Q: What does r²SCAN give for TiIn2 [Pbam]?
A: The ρ_calc is 7.40 g/cm^3, the decomposition energy (negative if stable) is 100 meV/atom, the atomization energy per atom is 3.31 eV per atom and the DOS at the Fermi level is 0.51 per eV per atom.

Task: estimate the r2SCAN+rVV10 result for La2Bi4Te7F4 [R-3m].
Answer: formation energy per atom -1.77 eV per atom